{"compound": "alpha-quartz silica", "space_group": "P3221", "system": "Li_i–S_O complex, total spin moment of 1 μB in the 0 charge state and 0 μB in the -1 charge state", "method": "HSE06", "remark": "one charge is never the lowest (negative U)", "offset ΔQ of the potential energy curve minima for charge states 0 and -1 [amu^½ Å]": 5.55, "peak atomic displacement for the 0/-1 charge-state pair [Å]": 0.45}
{"compound": "HZO", "space_group": "Pc", "system": "Au_Hf defect, total spin moment of 0 μB in the -1 charge state and 1 μB in the -2 charge state", "method": "HSE06", "offset ΔQ of the potential energy curve minima for charge states -1 and -2 [amu^½ Å]": 2.02, "peak atomic displacement for the -1/-2 charge-state pair [Å]": 0.17}
{"compound": "beta-Si3N4", "space_group": "P63/m", "system": "Mg on Si's site next to Si on N's site, on the N site with 3 Si neighbours at a mean 1.74 Å, net spin 1 μB at charge +2 and 0 μB at charge +1, in a metastable form at charge +1", "method": "r2SCAN", "remark": "it has rearranged away from the named sites", "offset ΔQ of the potential energy curve minima for charge states +2 and +1 [amu^½ Å]": 2.53, "peak atomic displacement for the +2/+1 charge-state pair [Å]": 0.26}
{"compound": "sapphire (alumina)", "system": "Au_Al defect, total spin moment of 2 μB in the 0 charge state and 1 μB in the -1 charge state", "method": "r2SCAN", "offset ΔQ of the potential energy curve minima for charge states 0 and -1 [amu^½ Å]": 2.94, "peak atomic displacement for the 0/-1 charge-state pair [Å]": 0.18}
{"compound": "monoclinic zirconia", "space_group": "P21/c", "system": "Nb_Zr defect, total spin moment of 1 μB in the 0 charge state and 2 μB in the -1 charge state", "method": "DD-r²SCAN", "offset ΔQ of the potential energy curve minima for charge states 0 and -1 [amu^½ Å]": 1.38, "peak atomic displacement for the 0/-1 charge-state pair [Å]": 0.13}
{"compound": "B4 zinc oxide", "system": "Sb_Zn defect, total spin moment of 1 μB in the +2 charge state and 0 μB in the +1 charge state", "method": "HSE06", "remark": "one charge is never the lowest (negative U)", "offset ΔQ of the potential energy curve minima for charge states +2 and +1 [amu^½ Å]": 4.43, "peak atomic displacement for the +2/+1 charge-state pair [Å]": 0.28}
{"compound": "antiferrodistortive strontium titanate", "system": "Rh_Ti defect, total spin moment of 2 μB in the +1 charge state and 1 μB in the 0 charge state", "method": "HISS", "remark": "depends on the cell's size; may include a distortion of the host itself", "offset ΔQ of the potential energy curve minima for charge states +1 and 0 [amu^½ Å]": 1.61, "peak atomic displacement for the +1/0 charge-state pair [Å]": 0.10}
{"compound": "beta-gallium oxide", "space_group": "C2/m", "system": "H_i–N_O complex, 3-fold Ga-coordinated O site, mean distance 1.87 Å, total magnetic moment 0 μB for q = +2 and 1 μB for q = +1, metastable configuration for q = +1", "method": "HSE06", "remark": "one charge is never the lowest (negative U); the pair isn't bound at some charges", "offset ΔQ of the potential energy curve minima for charge states +2 and +1 [amu^½ Å]": 4.19, "peak atomic displacement for the +2/+1 charge-state pair [Å]": 0.58}